First-principles data

With diffusion Monte Carlo on cohesion (with LDA's fixed nodes), we obtain for B2SO6 [Ibam, no. 72] a diffusion Monte Carlo cohesive energy of 5.47 eV per atom.
In the lab, ZrO2 (phase not stated) shows a cohesive energy of 7.7 eV per atom (heat of atomization, solid oxide). Calculations on anatase-type ZrO2 with diffusion Monte Carlo on cohesion (with LDA's fixed nodes) yield a diffusion Monte Carlo cohesive energy of 7.58 eV per atom.
In the lab, Al2O3 (R-3c) shows a cohesive energy of 6.38 eV per atom (rhombohedral, atomization enthalpy at 298 K, thermochemical cycle). Calculations on alpha-Al2O3 with diffusion Monte Carlo on cohesion (with LDA's fixed nodes) yield a diffusion Monte Carlo cohesive energy of 6.46 eV per atom.